[r2SCAN on HSE06 geometries] wurtzite aluminum nitride in P6_3mc, Ge_Al-Ti_Al complex, charge +1, spin 1/2, about Cs symmetry, nucleus: Al with 4 N at 1.87 to 1.90 Å, 2.97 Å from the atom with the most spin, mean of 2 alike (remark: the isotropic part lacks core polarization): isotropic hyperfine parameter a for ²⁷Al = 5.66 MHz, axial part b of the aluminum-27 hyperfine interaction (A∥ = A_iso + 2b) = 0.63 MHz
[PBEsol on HSE06 geometries] corundum (aluminum oxide), Ir_i, charge +2, spin 1/2, about Ci symmetry, nucleus: Al with 6 O at 1.82 to 2.08 Å, 2.87 Å from the atom with the most spin, mean of 2 alike (remark: the isotropic part lacks core polarization): isotropic hyperfine parameter a for ²⁷Al = -2.84 MHz, axial part b of the aluminum-27 hyperfine interaction (A∥ = A_iso + 2b) = 0.59 MHz